Relaxed structures from a DFT study of these cases:
- the reaction Sn(NH2)4* → Sn vacancy + Sn(NH2)4(g) at a top Sn atom (originally bonded to 5 O and 1 F) on fluorinated rutile SnO2(110), with 9.3 F per nm²
- the reaction Sn* + 4 F* → Sn vacancy + SnF4(g) at a top Sn atom (originally bonded to 5 O and 1 F) on fluorinated rutile SnO2(110), with 9.3 F per nm²
- the reaction Sn* + 4 F* + 4 NH3(g) → Sn vacancy + Sn(NH2)4(g) + 4 HF(g) at a top Sn atom (originally bonded to 5 O and 1 F) on fluorinated rutile SnO2(110), with 9.3 F per nm²
- a top Sn atom (originally bonded to 5 O and 1 F) carrying 4 NH2 (the surface has 4 F fewer) on fluorinated rutile SnO2(110), with 9.3 F per nm²

They can include metastable forms and reference structures, such as a clean host or a free molecule. Learned potentials proposed many of the starting structures, and made any amorphous part.

A slab (F20H8N4O84Sn48), relaxed in r2SCAN+rVV10 with the first 78 atoms held:
164
Lattice="11.7086 0 0 4.0184 10.9974 0 0 0 35" pbc="T T F"
F 2.622 1.834 6.001
F 5.241 3.667 6.001
F 7.865 5.499 6.001
F 10.487 7.33 6.001
F 13.108 9.16 6
F 4.019 10.996 6
F 7.162 0.92 6.77
F 9.783 2.751 6.77
F 12.404 4.586 6.769
F 3.317 6.419 6.77
F 5.939 8.251 6.77
F 8.559 10.085 6.769
Sn 11.705 0.003 7.896
Sn 2.618 1.837 7.897
Sn 5.239 3.67 7.898
Sn 7.86 5.502 7.898
Sn 10.481 7.336 7.897
Sn 13.102 9.168 7.897
O 9.626 0.187 8.003
O 4.697 1.655 8.011
O 12.247 2.02 8.004
O 7.318 3.487 8.01
O 3.159 3.853 8.006
O 9.939 5.321 8.011
O 5.781 5.686 8.006
O 12.56 7.154 8.012
O 8.402 7.519 8.005
O 3.473 8.987 8.01
O 11.023 9.352 8.005
O 6.094 10.82 8.011
Sn 5.851 0.004 8.1
Sn 8.472 1.837 8.101
Sn 11.093 3.67 8.098
Sn 13.714 5.503 8.1
Sn 4.627 7.336 8.1
Sn 7.248 9.169 8.099
O 7.161 0.921 9.353
O 9.782 2.755 9.352
O 12.402 4.587 9.352
O 3.316 6.42 9.352
O 5.937 8.254 9.352
O 8.558 10.087 9.352
O 11.704 0.006 9.982
O 2.617 1.838 9.983
O 5.239 3.671 9.983
O 7.86 5.503 9.983
O 10.481 7.336 9.983
O 13.102 9.17 9.983
Sn 1.308 0.92 11.277
Sn 3.929 2.753 11.277
Sn 6.55 4.586 11.278
Sn 9.171 6.419 11.278
Sn 11.792 8.252 11.277
Sn 14.413 10.085 11.277
O 9.217 0.772 11.363
Sn 7.162 0.921 11.416
O 5.106 1.071 11.364
O 11.839 2.604 11.364
Sn 9.783 2.753 11.415
O 7.727 2.903 11.363
O 2.751 4.437 11.364
Sn 12.404 4.586 11.414
O 10.348 4.736 11.364
O 5.373 6.27 11.362
Sn 3.317 6.42 11.415
O 12.969 6.569 11.362
O 7.994 8.103 11.363
Sn 5.938 8.252 11.415
O 3.882 8.402 11.363
O 10.614 9.936 11.362
Sn 8.559 10.085 11.415
O 6.503 10.235 11.362
O 11.706 0.004 12.594
O 2.618 1.837 12.595
O 5.239 3.671 12.595
O 7.86 5.504 12.595
O 10.482 7.336 12.595
O 13.102 9.169 12.594
O 7.165 0.908 13.399
O 9.762 2.748 13.452
O 12.403 4.596 13.46
O 3.302 6.433 13.461
O 5.938 8.258 13.452
O 8.582 10.104 13.461
Sn 0.018 0.008 14.645
Sn 2.616 1.852 14.638
Sn 7.843 5.509 14.636
Sn 10.481 7.326 14.64
Sn 13.089 9.175 14.621
O 9.685 0.143 14.727
O 4.663 1.695 14.684
O 12.263 1.991 14.662
O 7.285 3.541 14.701
Sn 5.238 3.659 14.661
Sn 11.087 3.666 14.744
O 3.184 3.846 14.697
O 9.902 5.344 14.706
O 5.784 5.652 14.705
O 12.539 7.182 14.702
O 8.423 7.485 14.695
O 3.453 9.025 14.742
Sn 7.27 9.186 14.741
O 11.042 9.292 14.668
O 6.082 10.854 14.688
Sn 5.901 0.033 14.799
Sn 8.429 1.809 14.751
Sn 13.707 5.508 14.793
Sn 4.624 7.339 14.756
O 7.2 0.91 16.014
O 9.777 2.716 16.024
O 5.964 8.241 16.046
O 12.373 4.587 16.089
O 3.305 6.466 16.086
O 8.597 10.068 16.059
O 2.571 1.901 16.675
O 7.821 5.521 16.718
O 10.472 7.292 16.72
O 13.032 9.173 16.688
O 0.068 0.047 16.761
O 5.206 3.656 16.767
Sn 14.332 10.147 17.815
F 5.022 1.106 17.978
Sn 9.694 2.682 18.021
Sn 3.824 2.814 18.015
Sn 6.566 4.537 18.002
Sn 9.16 6.378 17.963
Sn 11.74 8.264 18.009
O 6.573 10.237 18.017
Sn 1.371 0.973 18.079
O 2.731 4.52 18.107
O 10.277 4.704 18.144
O 5.385 6.255 18.107
O 12.919 6.633 18.111
Sn 5.969 8.258 18.087
O 3.873 8.541 18.097
Sn 8.666 10.058 18.09
O 11.79 2.604 18.17
Sn 12.36 4.599 18.183
Sn 3.291 6.496 18.155
O 8.038 8.061 18.173
O 7.819 3.083 18.412
O 10.584 9.77 18.364
O 9.657 0.792 18.621
O 2.727 1.809 19.319
F 5.21 3.676 19.337
F 13.185 9.14 19.265
F 7.786 5.666 19.355
F 10.463 7.171 19.352
N 0.62 0.016 19.915
H 4.061 10.174 19.928
F 12.354 4.61 20.106
F 3.43 6.672 20.081
N 5.948 8.442 20.232
N 8.412 10.423 20.216
H 4.803 0.344 20.383
H 11.833 0.713 20.472
H 6.639 7.808 20.634
H 5.05 8.075 20.563
H 8.983 9.761 20.743
Sn 6.449 10.432 21.058
H 2.196 1.896 21.736
N 2.04 1.025 22.233
F 6.98 9.328 22.582
H 2.597 1.014 23.08
